DFT results

Nb3Mo3CN5 (space group P3m1, No. 156), neutral missing niobium atom (VNb) (site 3 of 3), 48 atoms per supercell
functional: PBEsol
density of states N(E) averaged over approximately EF ± 0.4 eV: 0.447 states/eV per atom

TaMoN (space group P4/nmm, No. 129)
functional: r2SCAN+D3(BJ)+SOC
density of states N(E) averaged over approximately EF ± 0.4 eV: 0.254 states/eV per atom

W4C3 (space group I4/mmm, No. 139), silicon incorporated on the carbon sublattice (SiC) (site 2 of 2), substituted fraction x = 1/15
functional: PET-OMat-S (machine-learned potential)
substitution energy: 2.4 eV

VNi3Se4 (space group P-43m, No. 215), neutral nitrogen at an interstitial site (N_i), 32 atoms per supercell
functional: OFR2
density of states N(E) averaged over approximately EF ± 0.4 eV: 0.751 states/eV per atom

HfTi2N2 (1 0 0) surface (space group Immm, No. 71), d_slab = 6.2 Å
functional: r2SCAN+D3(BJ)-ATM+SOC
calculated band gap: 0.0 eV

SrAl2As2 (space group P63/mmc, No. 194)
functional: HSE06
effective mass of electrons: 0.31 m_0

orthorhombic calcium stannate, niobium incorporated on the tin sublattice (NbSn), substituted fraction x = 1/8
functional: HSE06
remark: doubtful: the run may have ended in a false, metastable or unconverged electronic or spin state
calculated largest energy gap near the Fermi level: 4.209 eV
calculated occupied-unoccupied gap: 0.000 eV
expt.: undoped CaSnO3 (perovskite, Pnma): optical gap = 4.44 eV

SrAgBiSe3 (space group P21/m), neutral Se vacancy (next to 1 Ag, 2 Bi and 3 Sr), 24-atom cell
functional: r2SCAN
mean radial shift ⟨Δr⟩ of the defect's first neighbours (negative if inward): -0.107 Å
displacement d_max of the most displaced host atom: 0.575 Å

ReSSe (space group I-4m2, No. 119), bromine incorporated on the sulfur sublattice (BrS), substituted fraction x = 1/8
functional: PBEsol
remark: doubtful: the moment doesn't fit the electron count, so bands are partly filled on this k-mesh
total spin magnetic moment of the cell: 0.889 μ_B
maximum site-projected spin moment: 0.226 μ_B

Y3GeC (space group Cmcm, No. 63), neutral missing germanium atom (VGe), 30 atoms per supercell, pure elements as reference
functional: MACE-MPA-0 (machine-learned potential)
E_form: 2.6 eV

Ti2FePt (space group P4/mmm, No. 123)
functional: PBEsol
mean atomic volume: 14 Å³ per atom

Pt7Cu2 (space group P-31m), Ni substituting for Cu, 1 in 6
functional: PET-OMat-S (machine-learned potential)
substitution energy: 0.3 eV